Computed values

1. stannite Cu₂ZnSiTe₄ (I-42m), substitutional Fe impurity at the Cu site (FeCu), substituted fraction x = 1/8: TM net spin moment of the cell 3.005 μB, largest spin moment on one atom 2.620 μB
2. CsKPdH₂ (I4mm), neutral H vacancy (VH) (5-fold site), 25 atoms/cell: MS-PBEl net spin moment of the cell 1 μB, largest spin moment on one atom 0.162 μB
3. Ga₃AlTeSe₃ (P3m1), substitutional Br impurity at the Te site (BrTe) (next to 3 Al), substituted fraction x = 1/6: mBEEF (remark: doubtful: the moment doesn't fit the electron count, so bands are partly filled on this k-mesh) net spin moment of the cell 0.587 μB, largest spin moment on one atom 0.025 μB
4. H₄CoO₂Br₂ (C2/m), substitutional S impurity at the Br site (SBr), substituted fraction x = 1/6: PBEsol net spin moment of the cell 6 μB, largest spin moment on one atom 2.419 μB
5. Ge₂Si (P31m), neutral Ge vacancy (VGe) (next to 4 Ge), 36 atoms/cell: LAK (remark: doubtful: the moment doesn't fit the electron count, so bands are partly filled on this k-mesh) net spin moment of the cell 0.500 μB, largest spin moment on one atom 0.131 μB
6. Cu₃PS₂Se₂ (Pmn2₁), substitutional Bi impurity at the Se site (BiSe) (site 1 of 2), substituted fraction x = 1/8: r²SCAN+D4 net spin moment of the cell 1 μB, largest spin moment on one atom 0.196 μB
7. NaBi₂TaO₆ (R3), substitutional Mo impurity at the Ta site (MoTa), substituted fraction x = 1/4: PBEsol net spin moment of the cell 1 μB
8. MgAg₂SiSSe₃ (Cm), substitutional Cl impurity at the Se site (ClSe) (site 1 of 2), substituted fraction x = 1/12: PBEsol net spin moment of the cell 1 μB, largest spin moment on one atom 0.226 μB
9. Cd₂InSbO₆ (R3), substitutional Li impurity at the Cd site (LiCd) (3-fold site), substituted fraction x = 1/6: mBEEF (remark: doubtful: the moment doesn't fit the electron count, so bands are partly filled on this k-mesh) net spin moment of the cell 0.877 μB, largest spin moment on one atom 0.121 μB
10. BaRuSbO₆ (P312), neutral interstitial Ba (Baᵢ), 27 atoms/cell: PBEsol+SOC net spin moment of the cell 6.92 μB, largest spin moment on one atom 1.719 μB, largest orbital moment on one atom, in size 0.043 μB
11. Ca₃Al₃Si₂SbO₁₄ (P321), substitutional F impurity at the O site (FO) (next to 1 Al and 1 Si), substituted fraction x = 1/42: r2SCAN net spin moment of the cell 1 μB, largest spin moment on one atom 0.169 μB
12. rock-salt MgSe (Fm-3m), Re substituting for Mg, 1 in 16: r2SCAN net spin moment of the cell 0.998 μB, largest spin moment on one atom 0.903 μB
13. Ti₃V₃C₅N (P4/mmm), neutral C vacancy (Vac_C) (site 1 of 3), 48 atoms/cell: HSE06 (remark: doubtful) net spin moment of the cell 2.672 μB
14. MoSTe (P-6m2), substitutional Br impurity at the Te site (BrTe), substituted fraction x = 1/8: r2SCAN (remark: doubtful) net spin moment of the cell 0.397 μB, largest spin moment on one atom 0.088 μB
15. Rb₂ThCl₂I₄ (C2/m), neutral I vacancy (VI), 36 atoms/cell: TM net spin moment of the cell 1 μB, largest spin moment on one atom 0.442 μB
16. CsH (caesium hydride) (P-6m2), neutral Cs vacancy (VCs), 36 atoms/cell: r²SCANh (remark: doubtful) net spin moment of the cell 1 μB
17. Mg2TaN3 (C2/c), Si substituting for N (next to 3 Mg and 2 Ta), 1 in 24: HLE16 net spin moment of the cell 1.002 μB, largest spin moment on one atom 0.294 μB
18. orthorhombic zinc silicon nitride (Pna2₁), substitutional Nb impurity at the Si site (NbSi), substituted fraction x = 1/8: r2SCAN net spin moment of the cell 1 μB, largest spin moment on one atom 0.491 μB
19. HgZn₂S₂Se (P3m1), substitutional Tl impurity at the Hg site (TlHg), substituted fraction x = 1/4: SCAN (remark: doubtful: the moment doesn't fit the electron count, so bands are partly filled on this k-mesh) net spin moment of the cell 0.778 μB, largest spin moment on one atom 0.174 μB
20. β-trisilicon tetranitride, substitutional Sb impurity at the Si site (SbSi), substituted fraction x = 1/12: LDA (remark: doubtful) net spin moment of the cell 0.500 μB, largest spin moment on one atom 0.142 μB
21. β-trilithium tantalate, substitutional Re impurity at the Ta site (ReTa), substituted fraction x = 1/4: vdW-DF2 net spin moment of the cell 1.999 μB, largest spin moment on one atom 1.468 μB
22. CaSnO₃ (calcium metastannate) (R-3), substitutional Mn impurity at the Sn site (MnSn), substituted fraction x = 1/6: TASK net spin moment of the cell 3 μB, largest spin moment on one atom 3.194 μB
23. BeCu₂Cl₄ (I-42m), neutral Cl vacancy (VCl), 35 atoms/cell: r2SCAN net spin moment of the cell 1 μB, largest spin moment on one atom 0.147 μB
24. Sr2ScGaO5 (Cm), Pb substituting for Ga, 1 in 4: mBEEF net spin moment of the cell 1 μB, largest spin moment on one atom 0.191 μB